DFT results

## Ca-Ni-Ga compound Ca$_3$Ni$_4$Ga$_4$ (No. 217), (100) facet, terminated by 3 Ca over 2 Ni
r²SCAN results
work function: 2.96 eV

## Sr2Au3InGe4 (P-4m2), (001) surface, ending in Sr over Au
r²SCAN results
work function: 2.22 eV

## yttrium nickel zinc germanide (Y$_3$NiZn$_3$Ge$_2$) (No. 189), (11-20) facet, terminated by 2 Zn over NiGe$_2$
r²SCAN results
work function: 4.65 eV

## Sc-Pd-Al compound Sc$_6$Pd$_7$Al$_{16}$ (No. 225), (110) facet, terminated by Sc$_2$Pd$_3$Al$_8$ over 2 Al
r²SCAN results
work function: 4.31 eV